DFT results

Ru(EtCp)(dmpd) adsorbed on Ru(0001) precovered with 5.0 O per nm², 1.59 nm² cell, dmpd: 2,4-dimethylpentadienyl by r²SCAN+rVV10//rev-vdW-DF2 (remark: the same calculation in rev-vdW-DF2 missed its lab check on clean surfaces) => binding energy to the surface (negative if bound) -1.89 eV, weakening of adsorption relative to the clean surface (positive if weaker) 0.04 eV
SnF4 adsorbed on α-cristobalite SiO2(101) with 4.9 single silanols per nm², coverage 0.61 per nm², intact by RPBE-D3//r²SCAN+rVV10 (remark: the same calculation in r2SCAN+rVV10 missed its lab check) => ΔE_ads (negative means binding) -0.89 eV
AlMe2Cl adsorbed on amorphous Al2O3 with 7.2 OH per nm², coverage 0.90 per nm², intact by ωB97M-V//r²SCAN+rVV10 (remark: not checked against measurements; one small patch, and a learned potential made the glass; counts from the monomer, though the vapour can be largely dimers; the surface is metastable, as it has a lower form; a bond of the surface opens) => ΔE_ads (negative means binding) -2.28 eV
HF on Si-terminated tetragonal MoSi₂(112) by r²SCAN+rVV10//rev-vdW-DF2 (remark: the same calculation in rev-vdW-DF2 missed its lab check) => binding energy to the surface (negative if bound) -0.30 eV
Al(NMe2)3 adsorbed on Si0.5Ge0.5(100)-(2×1), with one H on each dimer atom, coverage 0.82 per nm², intact by HSE06-D3//r²SCAN+rVV10 (remark: not checked against measurements; one random arrangement of the alloy; counts from the monomer, though the vapour can be largely dimers; at best metastable, as a reacted form is lower in r2SCAN+rVV10) => ΔE_ads (negative means binding) -0.77 eV
CO2 adsorbed on hydroxylated monoclinic HfO2(-111), with 2.3 terminal OH and 2.3 bridging OH per nm², coverage 0.76 per nm², intact by ωB97M-V//r²SCAN+rVV10 (remark: not checked against measurements; at best metastable, as a reacted form is lower in r2SCAN+rVV10) => ΔE_ads (negative means binding) -1.05 eV
H₂O adsorbed on Mo(110) already carrying 10.7 F adatoms per square nanometre, 1.12 nm² cell by r²SCAN+rVV10//rev-vdW-DF2 (remark: the same calculation in rev-vdW-DF2 missed its lab check on clean surfaces; the layer has a lower arrangement that the search missed) => binding energy to the surface (negative if bound) -1.10 eV, weakening of adsorption relative to the clean surface (positive if weaker) -0.31 eV
HNMe2 adsorbed on Si(100)-(2×1), with one F on each dimer atom, coverage 0.85 per nm², intact by r²SCAN+rVV10 (remark: not checked against measurements) => ΔE_ads (negative means binding) -0.81 eV